DFT results

Task: estimate the GGA-PBEsol result for FNb$_{2}$O$_{7}$Sb (Cmmm).
Answer: hole mass (harmonic mean over directions) 2.193 m_e

Q: What does MS-B86bl give for LiLuNiPb (F$\bar{4}$3m) ((001) biaxial strain, ε = +1%) (remark: doubtful: the gap is so narrow that the bands may be inverted)?
A: The hole mass (harmonic mean over directions) is 0.216 m_e.

Q: What does r2SCAN meta-GGA give for K$_{4}$Pt$_{2}$SeTe$_{3}$ (Cm) (biaxially strained by +1.6% in the (100) plane, cell otherwise fixed)?
A: The hole mass (harmonic mean over directions) is 1.443 m_e, the energy relative to the unstrained cell is 3.685 meV/atom and the mean in-plane stress, positive in tension is 1.175 GPa.

Q: What does r2SCAN meta-GGA give for Cd$_{5}$MgS$_{4}$Te$_{2}$ (P3m1)?
A: The hole mass (harmonic mean over directions) is 0.325 m_e, the shear modulus (Hill average) is 15.48 GPa, the Young's modulus (Hill average) is 42.21 GPa, the elastic constant C11 is 73.20 GPa and the elastic constant C12 is 42.43 GPa.

Q: What does r2SCAN+D3(BJ) give for C$_{4}$H$_{6}$N$_{4}$O$_{3}$S$_{2}$ (P$\bar{1}$) (at 3 GPa) (remark: doubtful)?
A: The hole mass (harmonic mean over directions) is 4.534 m_e.

Task: estimate the r2SCAN+D3(BJ) result for C$_{6}$H$_{2}$Br$_{2}$N$_{2}$O (P2$_{1}$2$_{1}$2$_{1}$) (at 4 GPa).
Answer: hole mass (harmonic mean over directions) 4.704 m_e

Task: estimate the r2SCAN meta-GGA result for NiO$_{3}$Zr (R$\bar{3}$) (remark: doubtful).
Answer: hole mass (harmonic mean over directions) 1.815 m_e

Task: estimate the GGA-PBEsol result for GeMg$_{2}$N$_{4}$Si (I$\bar{4}$2m).
Answer: hole mass (harmonic mean over directions) 1.393 m_e

Task: estimate the TM result for AsCdGa$_{2}$O$_{7}$P (R3) (remark: doubtful).
Answer: hole mass (harmonic mean over directions) 6.257 m_e

Q: What does GGA-PBEsol give for Br$_{3}$ClCuGa (P1) (remark: doubtful)?
A: The hole mass (harmonic mean over directions) is 2.062 m_e.

Task: estimate the HSE06+D3(BJ) result for C$_{3}$H$_{6}$N$_{6}$O$_{5}$ (P2$_{1}$/c) (remark: doubtful).
Answer: hole mass (harmonic mean over directions) 5.958 m_e

Task: estimate the r2SCAN meta-GGA result for Ag$_{2}$CdGeS$_{2}$Se$_{2}$ (Fmm2) (remark: doubtful).
Answer: hole mass (harmonic mean over directions) 0.262 m_e

Q: What does GGA-PBEsol give for Fr$_{2}$LiNaS$_{2}$ (P$\bar{4}$m2)?
A: The hole mass (harmonic mean over directions) is 1.244 m_e, the shear modulus (Hill average) is 12.17 GPa, the Young's modulus (Hill average) is 31.01 GPa, the elastic constant C11 is 40.39 GPa and the elastic constant C12 is 14.97 GPa.

Task: estimate the SCAN result for HSbTe$_{2}$ (C2/m) (remark: doubtful: the gap is so narrow that the bands may be inverted).
Answer: hole mass (harmonic mean over directions) 0.497 m_e

Q: What does r2SCAN meta-GGA give for a 2D form of Ga$_{2}$InSe$_{2}$Te (+1% in-plane uniaxial strain perpendicular to the shortest lattice vector)?
A: The hole mass (harmonic mean over directions) is 0.256 m_e, the energy relative to the unstrained cell is 0.559 meV/atom and the uniaxial stress, positive in tension is 0.594 N/m.

Q: What does r2SCAN meta-GGA give for BiNaO$_{6}$Ti$_{2}$ (C2/c) (remark: doubtful)?
A: The hole mass (harmonic mean over directions) is 4.220 m_e.

Q: What does GGA-PBEsol give for MgPb$_{4}$SeTe$_{4}$ (I4/mmm) (remark: doubtful)?
A: The hole mass (harmonic mean over directions) is 0.136 m_e.

Q: What does TASK give for PoAsBr (P3m1)?
A: The hole mass (harmonic mean over directions) is 0.251 m_e.

Task: estimate the r2SCAN meta-GGA result for tetragonal scheelite BiO$_{4}$V.
Answer: hole mass (harmonic mean over directions) 1.175 m_e

Q: What does r2SCAN+D3(BJ) give for C2H3AgClN (P21/m)?
A: The hole mass (harmonic mean over directions) is 2.214 m_e.

Task: estimate the SCAN result for Al$_{6}$Si$_{5}$ (R$\bar{3}$c) (at 5 GPa).
Answer: hole mass (harmonic mean over directions) 0.370 m_e

Task: estimate the rVV10 result for CH7N7O4 (Pc) (+3.6% biaxial strain in the (001) plane) (remark: doubtful).
Answer: hole mass (harmonic mean over directions) 5.189 m_e

Task: estimate the r2SCAN meta-GGA result for N$_{2}$SrZr (I$\bar{4}$2d) (at 6 GPa).
Answer: hole mass (harmonic mean over directions) 0.995 m_e

Q: What does DFT-LDA give for Rb2CsNbO4 (Aem2)?
A: The hole mass (harmonic mean over directions) is 2.815 m_e.

Task: estimate the GGA-PBEsol result for ordered Hg$_{0.5}$Mg$_{0.5}$Te (P3m1) (remark: doubtful: the gap is so narrow that the bands may be inverted).
Answer: hole mass (harmonic mean over directions) 0.113 m_e

Task: estimate the r2SCAN meta-GGA result for spinel CdGa2O4 (Fd-3m) (at 4 GPa).
Answer: hole mass (harmonic mean over directions) 1.466 m_e

Task: estimate the GGA-PBEsol result for Hg$_{3}$Sb$_{4}$Sc$_{2}$ (P$\bar{4}$3m) (+2.4% uniaxial strain parallel to [110]) (remark: doubtful: the gap is so narrow that the bands may be inverted).
Answer: hole mass (harmonic mean over directions) 0.108 m_e

Q: What does AM05 give for AgC$_{2}$KN$_{2}$ (R$\bar{3}$m) (-2% uniaxial strain parallel to [1$\bar{1}$00]) (remark: doubtful)?
A: The hole mass (harmonic mean over directions) is 2.734 m_e.

Task: estimate the mBJ result for KO (Cmce) (+1.5% uniaxial strain along [100]).
Answer: hole mass (harmonic mean over directions) 7.569 m_e

Task: estimate the DFT-LDA result for C$_{6}$H$_{6}$B$_{2}$F$_{2}$O$_{4}$ (P$\bar{1}$) (remark: doubtful).
Answer: hole mass (harmonic mean over directions) 4.113 m_e

Task: estimate the r2SCAN+D3(BJ) result for C$_{12}$H$_{12}$N$_{2}$Te$_{2}$ (P$\bar{1}$) (at 3 GPa) (remark: doubtful: the cell isn't fully relaxed).
Answer: hole mass (harmonic mean over directions) 0.884 m_e

Task: estimate the r2SCAN meta-GGA result for KAuCl4 (P21/c) (+1.6% uniaxial strain along [010]) (remark: doubtful).
Answer: hole mass (harmonic mean over directions) 3.047 m_e